{"compound": "rutile SnO₂", "space_group": "#136", "system": "Os substitutional on Sn (Os_Sn), N↑ − N↓ equivalent to 0 μB at q = +2 and 1 μB at q = +1, higher-lying local minimum at q = +1", "method": "HISS", "remark": "a lower electronic state was found; such values missed their lab check", "FWHM at 0 K of the luminescence from electron capture by a centre of charge +2 [eV]": 0.53}
{"compound": "hexagonal GaN", "system": "vacancy-Fe pair (V_N–Fe_Ga), N↑ − N↓ equivalent to 5 μB at q = +3 and 4 μB at q = +2, higher-lying local minimum at q = +3", "method": "DD-r²SCAN", "remark": "such values missed their lab check", "FWHM at 0 K of the luminescence from electron capture by a centre of charge +3 [eV]": 0.33}
{"compound": "monoclinic ZrO2", "space_group": "P21/c", "system": "Se on O's site, on the O site with 4 Zr neighbours at a mean 2.21 Å, net spin 0 μB at charge +4 and 1 μB at charge +3, in a metastable form at charge +3", "method": "DD-r²SCAN", "remark": "it has rearranged away from the named sites; one charge is never the lowest (negative U); the host also self-traps holes; such values missed their lab check", "PL FWHM (0 K, hole capture, initial charge +3) [eV]": 0.60}
{"compound": "alpha-Al₂O₃", "space_group": "#167", "system": "Mo substitutional on Al (Mo_Al), N↑ − N↓ equivalent to 0 μB at q = -3 and 1 μB at q = -4, higher-lying local minimum at q = -3", "method": "HSE06", "remark": "a lower electronic state was found; an unsure charge correction; such values missed their lab check", "PL FWHM (0 K, hole capture, initial charge -4) [eV]": 0.69}
{"compound": "2H-MoS₂", "system": "S vacancy (V_S), spin-polarized, total moment 0 μB at charge state 0 and 1 μB at charge state -1", "method": "HISS", "remark": "may be a broken-symmetry spin state; such values missed their lab check", "FWHM at 0 K of the luminescence from electron capture by a centre of charge 0 [eV]": 0.12, "PL FWHM (0 K, hole capture, initial charge -1) [eV]": 0.14}
{"compound": "rutile (TiO₂)", "system": "vanadium substitutional on Ti, spin-polarized, total moment 0 μB at charge state +1 and 1 μB at charge state 0", "method": "DD-r²SCAN", "remark": "depends on the cell's size; the host also self-traps holes; such values missed their lab check", "PL FWHM (0 K, hole capture, initial charge 0) [eV]": 0.45}
{"compound": "C", "space_group": "#227", "system": "Al-vacancy complex (V_C–Al_C), spin-polarized, total moment 1 μB at charge state -2 and 0 μB at charge state -3", "method": "HSE06", "remark": "an unsure charge correction; such values missed their lab check", "FWHM at 0 K of the luminescence from electron capture by a centre of charge -2 [eV]": 0.17, "PL FWHM (0 K, hole capture, initial charge -3) [eV]": 0.17}
{"compound": "alpha-quartz SiO2", "space_group": "P3221", "system": "S on O's site next to Sn on Si's site, net spin 1 μB at charge +3 and 0 μB at charge +2, in a metastable form at charge +2", "method": "HISS", "remark": "it has rearranged away from the named sites; one charge is never the lowest (negative U); an unsure charge correction; such values missed their lab check", "FWHM at 0 K of the luminescence from electron capture by a centre of charge +3 [eV]": 0.60}
{"compound": "h-BN", "system": "N vacancy (V_N), spin-polarized, total moment 1 μB at charge state 0 and 0 μB at charge state -1", "method": "HSE06", "remark": "such values missed their lab check", "FWHM at 0 K of the luminescence from electron capture by a centre of charge 0 [eV]": 0.44, "PL FWHM (0 K, hole capture, initial charge -1) [eV]": 0.54}
{"compound": "diamond cubic Si", "system": "C interstitial defect (Cᵢ), spin-polarized, total moment 0 μB at charge state 0 and 1 μB at charge state -1", "method": "DD-r²SCAN", "remark": "such values missed their lab check", "PL FWHM (0 K, hole capture, initial charge -1) [eV]": 0.15}
{"compound": "zinc-blende ZnSe", "space_group": "F-43m", "system": "Fe on Zn's site, net spin 5 μB at charge +1 and 4 μB at charge 0", "method": "DD-r²SCAN", "remark": "such values missed their lab check", "FWHM at 0 K of the luminescence from electron capture by a centre of charge +1 [eV]": 0.19, "PL FWHM (0 K, hole capture, initial charge 0) [eV]": 0.18}
{"compound": "Si₂N₂O", "space_group": "#36", "system": "Fe substitutional on Si (Fe_Si), spin-polarized, total moment 5 μB at charge state -1 and 4 μB at charge state -2", "method": "HISS", "remark": "such values missed their lab check", "FWHM at 0 K of the luminescence from electron capture by a centre of charge -1 [eV]": 0.57, "PL FWHM (0 K, hole capture, initial charge -2) [eV]": 0.58}
{"compound": "4H-SiC", "system": "vacancy-B pair (V_Si–B_C), hexagonal (h) Si site and quasicubic (k) C site, spin moment 1 μB (q = 0) and 2 μB (q = -1), metastable at q = 0", "method": "HSE06", "remark": "the same atoms are lower as another defect; may be a broken-symmetry spin state; such values missed their lab check", "FWHM at 0 K of the luminescence from electron capture by a centre of charge 0 [eV]": 0.32, "PL FWHM (0 K, hole capture, initial charge -1) [eV]": 0.31}
{"compound": "cubic In₂O₃", "system": "vacancy-Ti pair (V_In–Ti_In), at In sites with 6 O neighbors (average 2.18 Å) and 6 O neighbors (average 2.19 Å), spin moment 1 μB in the +1 charge state and 0 μB in the 0 charge state", "method": "HISS", "remark": "one charge is never the lowest (negative U); the host also self-traps holes; such values missed their lab check", "PL FWHM (0 K, hole capture, initial charge 0) [eV]": 0.55}
{"compound": "m-HfO₂", "system": "vacancy-C pair (V_O–C_O), at O sites with 4 Hf neighbors (average 2.20 Å) and 3 Hf neighbors (average 2.08 Å), spin moment 1 μB in the +1 charge state and 0 μB in the 0 charge state", "method": "r2SCAN", "remark": "one charge is never the lowest (negative U); such values missed their lab check", "FWHM at 0 K of the luminescence from electron capture by a centre of charge +1 [eV]": 0.48}
{"compound": "zinc-blende AlAs", "space_group": "F-43m", "system": "vacancy of Al, net spin 3 μB at charge 0 and 2 μB at charge -1", "method": "DD-r²SCAN", "remark": "the spin is unsure; such values missed their lab check", "FWHM at 0 K of the luminescence from electron capture by a centre of charge 0 [eV]": 0.18, "PL FWHM (0 K, hole capture, initial charge -1) [eV]": 0.15}
{"compound": "zinc-blende InP", "space_group": "#216", "system": "W substitutional on In (W_In), spin-polarized, total moment 2 μB at charge state +1 and 1 μB at charge state 0", "method": "DD-r²SCAN", "remark": "such values missed their lab check", "PL FWHM (0 K, hole capture, initial charge 0) [eV]": 0.11}
{"compound": "zinc-blende CdTe", "space_group": "F-43m", "system": "Re on Cd's site, net spin 1 μB at charge +2 and 0 μB at charge +1", "method": "r2SCAN", "remark": "such values missed their lab check", "FWHM at 0 K of the luminescence from electron capture by a centre of charge +2 [eV]": 0.11}